formula & symmetry & system & functional & remark & shortest Be–O bond length, q = -1 [Å] & beryllium displacement from the lattice site in the -1 charge state [Å] \\
\hline
cubic In₂O₃ & - & beryllium-on-indium substitution, on the 24d site with 6 O neighbours at a mean 2.19 Å & HSE06 hybrid DFT & - & 1.61 & 0.84 \\
alpha-quartz SiO2 & P3221 & Be on Si's site & HSE06 hybrid DFT & this charge state isn't settled & 1.55 & 0.20 \\